Computed values

When Cd4SeTe3 (space group R3m, no. 160) is calculated with SevenNet-0 (machine-learned potential), the volume is 34.8 Å³/atom. When TaNbCN (space group R-3m, no. 166) (R-3m site ordering, fraction of unlike pairs = 25%) is calculated with PET-MAD-S 1.6 (machine-learned potential), the volume is 11.1 Å³/atom. When Cd5ZnTe6 (space group P3m1, no. 156) is calculated with DFT (LDA), the volume is 32.1 Å³/atom. When Ga3Al3N4As2 (space group Pmm2, no. 25) (uniaxial strain ε = +1% along [010]) is calculated with DFT (r2SCAN), the volume is 14.2 Å³/atom.